Calculated properties

LaSr₂N₂Cl (P-3m1) by r2SCAN (remark: without LO-TO splitting) → highest zone-center phonon 469 cm⁻¹
K8Cr4UO18(NO3)2 (P-1) by r2SCAN (remark: without LO-TO splitting) → highest zone-center phonon 1407 cm⁻¹